Calculated properties

Crystal & Space group & Functional & Remark & E$_f$ [eV per atom] \\
\hline
WTiSSe$_3$ & P3m1 & r2SCAN+rVV10 & doubtful: it includes the strain energy of another functional's geometry & -0.92 \\